crystal & space group & system & theory & remark & result \\
\hline
Zr$_2$Se & P6$_3$/mmc & S substitutional on Se, 1 in 8 & PBEsol & - & substitutional energy -0.59 eV \\
YNi2In & R-3m & (11-20) surface, 6.6 Å film & HLE17 & - & DOS within ~0.2 eV of E$_F$ 0.691 states/eV per atom \\
akimotoite (MgSiO3) & R-3 & Pb substituting for Mg, 1 in 8 & r2SCAN & - & a-axis lattice constant 4.790 Å; cell length c 13.94 Å; avg. dopant–NN distance (6 neighbors) 2.365 Å; relative change in volume per atom 5.372 % \\
(110)-oriented Ti$_2$Nb$_2$CN$_3$ surface & P4mm & 8.7 Å film & PBEsol & - & surface energy per unit area 1.47 J m⁻² \\
SrCaGa$_4$O$_8$ & Imm2 & neutral O vacancy (site 2 of 3), 28-atom cell, from the pure elements & SevenNet-l3i5+D3(BJ) (machine-learned potential) & - & energy of formation 3.91 eV \\
BaCoAuP & P4/nmm & (100) surface, 5.7 Å film & PBEsol & - & surface energy per unit area 1.03 J m⁻² \\
In2Cu2Sn & C2/c & (001) surface, 5.7 Å film & HSE06 & doubtful: it includes the strain energy of another functional's geometry & surface energy per unit area 0.58 J m⁻² \\
Cs$_2$AuSb & Cmcm & Te substitutional on Sb, 1 in 8 & PBEsol & - & substitutional energy -0.11 eV \\
La$_2$GaAl$_7$ & P-4m2 & Tl substitutional on Al (site 3 of 5), 14.3% Tl & WC & - & DOS within ~0.4 eV of E$_F$ 0.530 states/eV per atom \\
Cd3HgS4 & Pmn21 & (010) surface, 14.3 Å film & HLE17 & - & electron affinity (EA) 5.50 eV \\
KLi2LuSb2 & C2/m & - & r2SCAN & - & hole eff. mass (directional harmonic avg.) 0.415 m_0 \\
CaTi2O4 & Cmcm & V substituting for Ti, 1 in 12 & HSE06 & - & total spin moment m$_s$ of the cell 1 μ_B; max. atomic spin moment m$_s$ 2.229 μ_B \\
CdSnCl$_6$ & R-3 & neutral Sn self-interstitial, 32-atom cell, from the pure elements & vdW-DF & doubtful: it includes the strain energy of another functional's geometry & energy of formation 0.11 eV \\
(010)-oriented ScAgF$_4$ surface & P2$_1$/c & 5.2 Å film & r2SCAN & - & electron affinity (EA) 3.12 eV \\
Zr$_3$Hf$_3$Ge$_2$P & P-62m & - & PET-OMAD-S (machine-learned potential) & - & average volume per atom 18.8 A^3/atom \\
Zr5Ge3O & P63/mcm & neutral Zr vacancy (17-fold site), 36-atom cell & r2SCAN & - & DOS within ~0.4 eV of E$_F$ 0.405 states/eV per atom \\
SrCaMgP$_2$ & - & (110) film, about 8 Å thick (on the ordered crystal's own axes), with Hg for the outermost Ca & HISS & - & theoretical direct band gap 1.730 eV \\
LaY$_2$Ir$_7$Cu$_2$ & C2/m & Sc substitutional on Y, 1 in 6 & PBEsol & - & substitutional energy 0.22 eV \\
TaNbAsP & Pc & vanadium substitutional on Ta (site 1 of 2), 1 in 8 & HSE06 & doubtful: it includes the strain energy of another functional's geometry & substitutional energy 0.60 eV \\
(110)-oriented NaTl$_2$AlF$_6$ surface & Fm-3m & 11.7 Å film & PBEsol & - & theoretical direct band gap 4.069 eV \\
CaZr4Zn5 & P4/mmm & - & r2SCAN+rVV10 & - & average volume per atom 19.1 A^3/atom \\
BaCu$_2$Al & - & (11-20) film, about 13 Å thick (on the ordered crystal's own axes), with La for the outermost Ba & PBEsol & - & WF 3.91 eV \\
famatinite-type Cu$_3$SbSe$_4$ & - & Mn substitutional on Cu (site 2 of 2), 1 in 12 & vdW-DF-cx & - & DOS within ~0.4 eV of E$_F$ 0.397 states/eV per atom; spin polarization near E$_F$ 0.09 %; total spin moment m$_s$ of the cell 4.464 μ_B; max. atomic spin moment m$_s$ 4.213 μ_B \\
HAlSO$_5$ & C2/c & Ge substitutional on Al, 1 in 4 & PBEsol & - & total spin moment m$_s$ of the cell 1 μ_B; max. atomic spin moment m$_s$ 0.282 μ_B \\
Mg2Pt6B & P4/mmm & neutral O interstitial, 36-atom cell & HSE06 & - & DOS within ~0.4 eV of E$_F$ 0.470 states/eV per atom \\
Ca$_2$Zn$_3$Ga$_4$Sn & P-4m2 & neutral Zn vacancy (5-fold site), 30-atom cell, from the pure elements & PBEsol & - & energy of formation 0.86 eV \\
TaFe2Pt & I-4m2 & (100) surface, 7.4 Å film & HSE06 & doubtful & WF 4.49 eV \\
Mo$_2$ReSSe$_5$ & Cm & sheet, 1 layer & rVV10 & doubtful: the average over energy may be far from the value at the Fermi level itself, and can even change the other way & DOS within ~0.2 eV of E$_F$ 0.625 states/eV per atom \\
(110)-oriented TiMoN surface & I4$_1$md & 7.4 Å film & r2SCAN & - & surface energy per unit area 2.87 J m⁻² \\
V$_3$Si$_2$ & P4/mbm & - & MS1 & - & DOS within ~0.2 eV of E$_F$ 0.725 states/eV per atom \\
Zn2Si2P3As & C2 & Te substituting for As, 1 in 4 & r2SCAN & - & substitutional energy 1.56 eV \\
(10-10)-oriented Sc$_2$Hf$_3$N$_4$ surface & P-3m1 & 8.3 Å film & HSE06 & - & theoretical E$_g$ 0.00 eV \\